Calculated properties

r²SCAN+rVV10 predicts that a surface Ti atom (bonded to 8 Si, and to F of the adsorbate; level with the adsorbate-free surface's top heavy atom) beside intact adsorbed octafluorocyclobutane on bare C54-phase TiSi2(001) (θ = 0.64 nm⁻²) (remark: the thin slab distorts; the surface is metastable, as it has a lower form; at best metastable, as a reacted form is lower) has a shortest bond length Ti-Si of 2.53 Å, a longest bond length Ti-Si of 2.89 Å and a bond length Ti-F (to the adsorbate) of 2.40 Å.